Calculated properties

A P-on-S substitution in ordered MgS$_{0.25}$Te$_{0.75}$ in Pmm2, No. 25 (1 of 4 replaced) was studied in DFT (LDA), where its cell spin magnetic moment equals 1 Bohr magnetons and its max. atomic spin moment m$_{s}$ equals 0.653 Bohr magnetons.

A Pb-on-Ga substitution in GaAl$_{2}$B$_{2}$As$_{5}$ in R3m, No. 160 (1 of 4 replaced) was studied in DD-PBE0 (remark: doubtful), where its cell spin magnetic moment equals 0.000 Bohr magnetons and its max. atomic spin moment m$_{s}$ equals 0.000 Bohr magnetons.

A Cd-on-Si substitution (site 5 of 5) in 15R-SiC (1 of 35 replaced) was studied in DFT-PBEsol, where its cell spin magnetic moment equals 1.986 Bohr magnetons and its max. atomic spin moment m$_{s}$ equals 0.184 Bohr magnetons.

An Ag-on-Zn substitution in K$_{4}$ZnSb$_{2}$ in R$\bar{3}$m, No. 166 (1 of 4 replaced) was studied in DFT-PBEsol, where its cell spin magnetic moment equals 1 Bohr magnetons and its max. atomic spin moment m$_{s}$ equals 0.128 Bohr magnetons.

Within r²SCAN+D3(BJ), a Zr-on-In substitution (site 1 of 2) in epsilon-InSe (1 of 16 replaced) (remark: doubtful: the moment doesn't fit the electron count, so bands are partly filled on this k-mesh) is found to have a cell spin magnetic moment of 0.778 Bohr magnetons and a max. atomic spin moment m$_{s}$ of 0.358 Bohr magnetons.

Within DFT-r2SCAN, a Ga-on-Fe substitution in Ba$_{3}$FeO$_{4}$ in R$\bar{3}$c, No. 167 (1 of 4 replaced) (remark: doubtful) is found to have a cell spin magnetic moment of 11 Bohr magnetons.

A Sn-on-Al substitution (site 6 of 6) in GaAl$_{6}$P$_{2}$As$_{5}$ in R3m, No. 160 (1 of 18 replaced) was studied in DFT-r2SCAN (remark: doubtful), where its cell spin magnetic moment equals 0.250 Bohr magnetons and its max. atomic spin moment m$_{s}$ equals 0.042 Bohr magnetons.

Ir substituting for Ta in double perovskite Sr2AlTaO6 in Fm-3m (1 in 4) was studied in revTPSS, where its cell spin magnetic moment equals 2 Bohr magnetons and its max. atomic spin moment m$_{s}$ equals 1.066 Bohr magnetons.

Within rVV10, Ta substituting for Sn in SnSb2Te4 in R-3m (1 in 4) is found to have a cell spin magnetic moment of 0.984 Bohr magnetons and a max. atomic spin moment m$_{s}$ of 0.682 Bohr magnetons.

A Be-on-Si substitution (site 2 of 2) in FeSi$_{2}$ in Cmce, No. 64 (1 of 16 replaced) was studied in BEEF-vdW (remark: doubtful: the moment doesn't fit the electron count, so bands are partly filled on this k-mesh), where its cell spin magnetic moment equals 1.719 Bohr magnetons and its max. atomic spin moment m$_{s}$ equals 0.731 Bohr magnetons.

A Cu-on-Ru substitution (8-fold site) in Ru$_{2}$RhCoAl$_{4}$ in R3m, No. 160 (1 of 8 replaced) was studied in DFT-r2SCAN (remark: doubtful), where its cell spin magnetic moment equals 1.101 Bohr magnetons.

A Ga-on-Zn substitution in Zn$_{4}$P$_{6}$N$_{12}$O in I$\bar{4}$3m, No. 217 (1 of 8 replaced) was studied in DFT-r2SCAN, where its cell spin magnetic moment equals 1 Bohr magnetons and its max. atomic spin moment m$_{s}$ equals 0.197 Bohr magnetons.

A Cu-on-In substitution in monoclinic InNbO$_{4}$ (25% Cu doping) was studied in DFT-r2SCAN, where its cell spin magnetic moment equals 2 Bohr magnetons and its max. atomic spin moment m$_{s}$ equals 1.022 Bohr magnetons.

Within DFT-PBEsol, aluminum on the nickel site in 2H-BaNiO3 (1 in 6) (remark: doubtful: the moment doesn't fit the electron count, so bands are partly filled on this k-mesh) is found to have a cell spin magnetic moment of 0.828 Bohr magnetons and a max. atomic spin moment m$_{s}$ of 0.078 Bohr magnetons.

Within PBEsol+D3(BJ), a Cu-on-Cd substitution in wurtzite CdSe (1 of 18 replaced) (remark: doubtful) is found to have a cell spin magnetic moment of 0.039 Bohr magnetons and a max. atomic spin moment m$_{s}$ of 0.012 Bohr magnetons.

A neutral Cu vacancy in K3Cu3P2 in R-3m (32-atom cell) was studied in DFT-r2SCAN, where its cell spin magnetic moment equals 0.999 Bohr magnetons and its max. atomic spin moment m$_{s}$ equals 0.139 Bohr magnetons.

Within DFT-r2SCAN, Mg substituting for Li in LiO in C2/m (6.25% Mg) is found to have a cell spin magnetic moment of 1 Bohr magnetons and a max. atomic spin moment m$_{s}$ of 0.466 Bohr magnetons.

Within DFT-r2SCAN, a neutral O monovacancy (next to 1 Ni and 1 Sb) in Ba$_{3}$NiSb$_{2}$O$_{9}$ in P$\bar{3}$m1, No. 164 (30-site supercell) is found to have a cell spin magnetic moment of 3.999 Bohr magnetons and a max. atomic spin moment m$_{s}$ of 1.702 Bohr magnetons.

A Sb-on-Ta substitution (site 2 of 2) in Ta$_{3}$CrSe$_{8}$ in P$\bar{6}$m2, No. 187 (1 of 9 replaced) was studied in r²SCAN+rVV10 (remark: not the ground state; doubtful), where its cell spin magnetic moment equals 11.6 Bohr magnetons.

A Ni-on-Mn substitution in namansilite (NaMnSi$_{2}$O$_{6}$) (1 of 4 replaced) was studied in DFT-PBEsol, where its cell spin magnetic moment equals 13 Bohr magnetons and its max. atomic spin moment m$_{s}$ equals 3.174 Bohr magnetons.

Within DFT-PBEsol, a neutral H monovacancy (site 2 of 2) in KGeH$_{3}$ in Pmn2$_{1}$, No. 31 (40-site supercell) is found to have a cell spin magnetic moment of 1 Bohr magnetons and a max. atomic spin moment m$_{s}$ of 0.067 Bohr magnetons.

Within WC, As substituting for O (5-fold site) in Cs3ReO4 in Imm2 (25% As) is found to have a cell spin magnetic moment of 1 Bohr magnetons and a max. atomic spin moment m$_{s}$ of 0.544 Bohr magnetons.

Within optB86b-vdW, a Re-on-Sn substitution in berndtite (SnS$_{2}$) in P$\bar{3}$m1, No. 164 (1 of 9 replaced) (remark: doubtful: the moment doesn't fit the electron count, so bands are partly filled on this k-mesh) is found to have a cell spin magnetic moment of 2.395 Bohr magnetons and a max. atomic spin moment m$_{s}$ of 1.444 Bohr magnetons.

Within r²SCAN+D3(BJ)-ATM, a neutral F vacancy in a sheet of ZrP2O6F2 (33-atom cell) is found to have a cell spin magnetic moment of 1 Bohr magnetons and a max. atomic spin moment m$_{s}$ of 0.148 Bohr magnetons.

A Bi-on-Sn substitution in Al$_{2}$SnWO$_{8}$ in Cm, No. 8 (1 of 4 replaced) was studied in DFT-PBEsol, where its cell spin magnetic moment equals 1 Bohr magnetons and its max. atomic spin moment m$_{s}$ equals 0.179 Bohr magnetons.

A F-on-O substitution (next to 2 Pt) in Ca$_{2}$PtO$_{4}$ in Pbam, No. 55 (1 of 16 replaced) was studied in DFT (LDA), where its cell spin magnetic moment equals 0.999 Bohr magnetons and its max. atomic spin moment m$_{s}$ equals 0.520 Bohr magnetons.

Within DFT-PBEsol, an In-on-Pb substitution (site 1 of 3) in SrPb$_{3}$Ti$_{4}$O$_{12}$ in Amm2, No. 38 (1 of 6 replaced) (remark: doubtful: it relaxed to a cell whose proportions differ from the given one's by over 8%) is found to have a cell spin magnetic moment of 1 Bohr magnetons and a max. atomic spin moment m$_{s}$ of 0.246 Bohr magnetons.

Within SOGGA11, a neutral Rh vacancy in LiZrRhSn in F-43m (32-atom cell) (remark: doubtful) is found to have a cell spin magnetic moment of 0.000 Bohr magnetons and a max. atomic spin moment m$_{s}$ of 0.000 Bohr magnetons.

Within DFT-r2SCAN, a neutral Zr monovacancy in Ra$_{2}$ZrO$_{4}$ in I4/mmm, No. 139 (35-site supercell) is found to have a cell spin magnetic moment of 4 Bohr magnetons and a max. atomic spin moment m$_{s}$ of 0.816 Bohr magnetons.

Within DFT-PBEsol, an Al-on-Ti substitution in Ag$_{2}$Cu$_{2}$TiS$_{4}$ in I$\bar{4}$2m, No. 121 (1 of 4 replaced) (remark: doubtful) is found to have a cell spin magnetic moment of 0.248 Bohr magnetons and a max. atomic spin moment m$_{s}$ of 0.022 Bohr magnetons.

Within r²SCAN+D3(BJ), a Na-on-Sr substitution in Sr$_{2}$SnO$_{4}$ in Cmce, No. 64 (1 of 8 replaced) is found to have a cell spin magnetic moment of 0.999 Bohr magnetons and a max. atomic spin moment m$_{s}$ of 0.282 Bohr magnetons.

Within r²SCAN+D3(BJ)-ATM, a Rb-on-Ba substitution in BaTi$_{2}$HfO$_{6}$ in Pmn2$_{1}$, No. 31 (1 of 4 replaced) is found to have a cell spin magnetic moment of 7 Bohr magnetons and a max. atomic spin moment m$_{s}$ of 0.703 Bohr magnetons.